First-principles data

formula  symmetry  system  method  result  expt.
CuZrSi  Pnma, #62  (100) surface plane  r2SCAN  WF 3.8 eV  -
chalcopyrite cadmium silicon arsenide  -  -  an optimally tuned hybrid (PBE-based)  tuned fraction of short-range exact exchange 25.2 %; quadratic spread of the Wannier function used to tune the functional 3.47 Å²  -
Al₈Mn₅  I4/m, #87  -  r2SCAN  highest magnetic moment on any atom 2.97 μ_B; saturation magnetization 0.89 T; abs(P(EF)) 38 %; ferromagnetic stabilization energy relative to the lowest competing magnetic order 18 meV per magnetic atom  -
W2OsRh3  P2/c  -  r2SCAN  rms Fermi velocity 4.37 10⁵ m/s  -
MgCu₃Li₃Te₄  R3m, #160  -  r²SCAN+rVV10  cell volume per atom 20 Å³/atom  -
RuCd₈Ag₁₆Si₇Se₂₄S₈  Cm, #8  -  HSEsol  theoretical energy gap including spin-orbit interaction 1.16 eV; density ρ 5.47 g/cm³; signed distance to the hull of all other phases (positive above) 69 meV per atom  -
hexagonal zinc metatitanate  -  -  r²SCAN+U+rVV10  density ρ 5.23 g/cm³; signed distance to the hull of all other phases (positive above) -1 meV per atom  density = 5.12 g/cm³ (298 K)
In₂Pt₂Sc  Pmmn, #59  -  r2SCAN  incompressibility 119 GPa  -